## AuAgSn2 intermetallic (Pmma, #51)
LAK results
remark: doubtful: it includes the strain energy of another functional's geometry
formation energy: 0.18 eV atom⁻¹

## TaSTe, nanosheet, parallel-stacked bilayer, S on top of Ta
PBE+D3(BJ) results
remark: doubtful
work function Φ: 4.15 eV

## La2SbO2 (I4/mmm, #139)
GGA-PBEsol results
V/N: 22.2 Å³/atom

## MoSe2, sheet, two layers, turned 180°, Se over a hollow
HSE results
valence band maximum below the vacuum level: 5.49 eV

## ordered InSe0.5S0.5, nanosheet
HSE results
remark: doubtful
valence band maximum below the vacuum level: 6.82 eV

## MnNi6Co intermetallic (Amm2, #38)
MEAM (force field) results
V/N: 11.1 Å³/atom

## Ga2SbBi (R3m, #160)
PBE+D3 results
electronic DOS in a window of about ±0.4 eV centered on the Fermi energy: 0.068 states/eV per atom

## ZrWSn2S8 (zirconium tungsten tin sulfide) (C2/m, #12)
GGA-PBEsol results
electronic DOS in a window of about ±0.4 eV centered on the Fermi energy: 0.383 states/eV per atom

## CoNiTe4 (cobalt nickel telluride) (P-3m1, #164), m/n superlattice, m = 2, n = 2
GGA-PBEsol results
formation energy: -0.25 eV atom⁻¹

## NbZrCaBaO6 (Amm2, #38), m/n superlattice, m = 2, n = 2
GGA-PBEsol results
V/N: 13.7 Å³/atom

## BiSbSTe2, nanosheet, bilayer, one layer rotated by 180°, Te directly above Te
PBE+D3 results
remark: doubtful
conduction band minimum below the vacuum level: 4.29 eV

## ErThAu2 intermetallic (Pmma, #51), m/n superlattice, m = 1, n = 1
GGA-PBEsol results
V/N: 24.4 Å³/atom